Computed values

Q: What does r2SCAN meta-GGA give for an O atom (bonded to 1 In, 1 Ga and 1 Zn; 2.98 Å from the defect) at an O vacancy (charge +2; the missing O was bonded to 2 In and 1 Ga; nearest metals Ga at 1.9 Å, In at 2.4 Å, In at 2.6 Å, Ga at 3.5 Å and Ga at 3.5 Å) in amorphous InGaZnO4 (cooled at 270 K/ps) (remark: such values missed their lab check; a learned potential made the glass)?
A: The oxygen-17 quadrupolar coupling C_Q is 5.70 MHz and the electric field gradient asymmetry parameter is 0.46.